First-principles data

| Crystal | Case | Functional | Remark | Result |
|---|---|---|---|---|
| a free-standing (111) film of 5 cation layers cut from polar orthorhombic (Pca21) ZrO2 | polar axis c, with 1 HF taken up on each face per 46 Å² cell | r2SCAN+rVV10 | not checked against measurements; it may have no barrier to the lower form; only metastable | percentage change from bulk in the separation of cation layers 1 and 2 (labelled from the positively polarised face) -1.2 %; percentage change from bulk in the separation of cation layers 2 and 3 (labelled from the positively polarised face) 0.9 %; percentage change from bulk in the separation of cation layers 3 and 4 (labelled from the positively polarised face) 0.9 %; percentage change from bulk in the separation of cation layers 4 and 5 (labelled from the positively polarised face) 0.3 % |
| FE HfO2(001) (Pca2_1) between Si-terminated WSi2(001) plates with no voltage across them | 8 cation planes thick, tetragonal WSi2 strained to fit the film, abrupt single-domain model, polarization counted from cubic fluorite | LDA on r2SCAN+rVV10 geometries | the same calculation in r2SCAN+rVV10 missed its lab check; includes any change in the interface's bonding | electron barrier with polarization pointing away from the electrode minus that with it pointing toward the electrode -0.60 eV |